DFT-r2SCAN gives neutral H$_{\mathrm{i}}$ in Rh$_5$MnSe$_8$ (No. 119) (28-atom host supercell) (remark: doubtful) a density of states N(E) averaged over approximately E$_F$ ± 0.4 eV of 0.365 states/eV per atom, a spin polarisation near the Fermi level of 14.27 %, a net magnetic moment of the simulation cell (spin only) of 5.136 μ_B and a max. atomic spin moment m$_s$ of 3.851 μ_B.

BEEF-vdW predicts that a neutral Pt-on-Ga antisite in VPtGa (I4mm) (27-atom cell) has a density of states N(E) averaged over approximately E$_F$ ± 0.4 eV of 0.650 states/eV per atom.

DFT (LDA) gives a neutral C interstitial in Y3Co2Al9 (Immm) (28-atom cell) a density of states N(E) averaged over approximately E$_F$ ± 0.4 eV of 0.365 states/eV per atom.

optB88-vdW gives In$_{\mathrm{Pd}}$ in cubic palladium diselenide (1 out of 8) a density of states N(E) averaged over approximately E$_F$ ± 0.4 eV of 0.554 states/eV per atom.

DFT-r2SCAN gives Pt$_2$LuSi$_2$ (No. 129) a density of states N(E) averaged over approximately E$_F$ ± 0.4 eV of 0.408 states/eV per atom.

BEEF-vdW gives Sr$_{\mathrm{Cs}}$ in ordered Cs$_{0.5}$K$_{0.5}$PtO$_2$ (No. 6) (1 out of 4) a density of states N(E) averaged over approximately E$_F$ ± 0.4 eV of 0.533 states/eV per atom.

OFR2 predicts that In substituting for Ga (site 1 of 2) in Mg2Ga (P31c) (1 in 18) has a density of states N(E) averaged over approximately E$_F$ ± 0.4 eV of 0.329 states/eV per atom.

r2SCAN+rVV10 predicts that Ta substituting for Fe (next to 8 Fe) in Fe3Al (Fm-3m) (1 in 24) has a density of states N(E) averaged over approximately E$_F$ ± 0.4 eV of 0.788 states/eV per atom, a spin polarisation near the Fermi level of -54.12 %, a net magnetic moment of the simulation cell (spin only) of 54.18 μ_B and a max. atomic spin moment m$_s$ of 2.712 μ_B.

DFT-HSE06 predicts that TiWCo3Al3 (P-4m2) has a density of states N(E) averaged over approximately E$_F$ ± 0.4 eV of 0.259 states/eV per atom, a spin polarisation near the Fermi level of -17.45 % and a max. atomic spin moment m$_s$ of 2.068 μ_B.

DFT-r2SCAN gives MnMoV$_4$Nb$_2$ (No. 65) a density of states N(E) averaged over approximately E$_F$ ± 0.4 eV of 0.997 states/eV per atom and a ΔE$_{mix}$ vs. Cmmm Nb$_6$MoMn and Cmmm V$_6$MoMn of 41.84 meV per atom.

SCAN+rVV10 gives Al$_2$AgPd$_6$ (No. 69) a density of states N(E) averaged over approximately E$_F$ ± 0.4 eV of 0.348 states/eV per atom.

DFT-PBEsol predicts that a neutral vanadium-on-Ti antisite defect (site 4 of 4) in VTi$_4$ZrN$_6$ (No. 1) (36-atom host supercell) has a density of states N(E) averaged over approximately E$_F$ ± 0.4 eV of 0.439 states/eV per atom.

DFT-r2SCAN gives neutral V$_{\mathrm{Cu}}$ (next to 1 Au and 11 Cu) in Cu$_4$Au (No. 71) (35-atom host supercell) a density of states N(E) averaged over approximately E$_F$ ± 0.4 eV of 0.287 states/eV per atom.

DFT-HSE06 predicts that Ni$_{\mathrm{Rh}}$ in Cu$_6$PtRh (No. 123) (1 out of 4) has a density of states N(E) averaged over approximately E$_F$ ± 0.4 eV of 0.382 states/eV per atom.

DFT (LDA) gives neutral V$_{\mathrm{Te}}$ in Ti$_3$Te$_2$ (No. 139) (45-atom host supercell) a density of states N(E) averaged over approximately E$_F$ ± 0.4 eV of 0.943 states/eV per atom.

TM gives Li$_{\mathrm{Mg}}$ in In$_3$CuIr$_2$Mg$_3$ (No. 189) (1 out of 9) a density of states N(E) averaged over approximately E$_F$ ± 0.4 eV of 0.397 states/eV per atom.

DFT-HSE06 gives neutral V$_{\mathrm{Pt}}$ in Al$_2$NiPt (No. 119) (36-atom host supercell) a density of states N(E) averaged over approximately E$_F$ ± 0.4 eV of 0.201 states/eV per atom.

DFT (LDA) gives Hg$_{\mathrm{Ga}}$ (12-fold site) in Ga$_3$Y$_7$N$_2$ (No. 10) (1 out of 6) a density of states N(E) averaged over approximately E$_F$ ± 0.4 eV of 0.536 states/eV per atom.

DFT-r2SCAN gives Cd$_{\mathrm{Al}}$ (5-fold site) in Al$_3$ZnBa (No. 107) (1 out of 15) a density of states N(E) averaged over approximately E$_F$ ± 0.4 eV of 0.359 states/eV per atom.

r2SCAN+SOC gives neutral V$_{\mathrm{Ca}}$ in Rh$_2$LaCa (No. 123) (32-atom host supercell) a density of states N(E) averaged over approximately E$_F$ ± 0.4 eV of 0.463 states/eV per atom.

r2SCAN+SOC predicts that neutral Mg$_{\mathrm{i}}$ in ScY$_2$Mg (No. 99) (32-atom host supercell) has a density of states N(E) averaged over approximately E$_F$ ± 0.4 eV of 1.231 states/eV per atom.

GFN1-xTB (tight binding) gives AlGe$_{13}$C$_2$ (No. 8) (dopants close together) a density of states N(E) averaged over approximately E$_F$ ± 0.4 eV of 0.126 states/eV per atom.

AM05 predicts that a neutral Hf-on-Ti antisite (site 2 of 2) in HfTi3Mo4C8 (P2/m) (32-atom cell) has a density of states N(E) averaged over approximately E$_F$ ± 0.4 eV of 0.337 states/eV per atom.

vdW-DF-C09 gives neutral V$_{\mathrm{Zn}}$ (11-fold site) in Zn$_3$Ca$_2$Sr$_2$ (No. 166) (28-atom host supercell) a density of states N(E) averaged over approximately E$_F$ ± 0.4 eV of 0.737 states/eV per atom.

HSEsol gives Sn$_{\mathrm{Al}}$ in AlCuPt$_2$ (No. 139) (1 out of 8) a density of states N(E) averaged over approximately E$_F$ ± 0.4 eV of 0.185 states/eV per atom.

MGGAC gives Fe$_{\mathrm{Ir}}$ in tetragonal IrV (1 out of 16) a density of states N(E) averaged over approximately E$_F$ ± 0.4 eV of 1.023 states/eV per atom.

vdW-DF2 gives BaPbTa2O6 (Cmmm) a density of states N(E) averaged over approximately E$_F$ ± 0.4 eV of 0.416 states/eV per atom.

DFT (LDA) predicts that a neutral Nb-on-Ir antisite (next to 11 Ir and 1 Nb) in NbIr8 (I4/mmm) (27-atom cell) has a density of states N(E) averaged over approximately E$_F$ ± 0.4 eV of 0.909 states/eV per atom.

DFT-HSE06 predicts that ZnAu$_2$Pd$_9$ (No. 123) has a density of states N(E) averaged over approximately E$_F$ ± 0.4 eV of 0.702 states/eV per atom.

DFT-HSE06 predicts that P$_{\mathrm{Ge}}$ (next to 4 Si) in ordered SnSi$_{2.5}$Ge$_{1.5}$C$_2$ (No. 8) (16.7% P doping) has a density of states N(E) averaged over approximately E$_F$ ± 0.4 eV of 0.113 states/eV per atom.

DFT-r2SCAN predicts that Ga$_{\mathrm{Zn}}$ in Zn$_4$Pt$_4$La$_3$ (No. 12) (1 out of 12) has a density of states N(E) averaged over approximately E$_F$ ± 0.4 eV of 0.498 states/eV per atom.

AM05 predicts that P$_{\mathrm{Se}}$ in Np$_3$Se$_4$ (No. 220) (12.5% P doping) has a density of states N(E) averaged over approximately E$_F$ ± 0.4 eV of 2.585 states/eV per atom, a spin polarisation near the Fermi level of 94.25 %, a net magnetic moment of the simulation cell (spin only) of 24.98 μ_B and a max. atomic spin moment m$_s$ of 3.947 μ_B.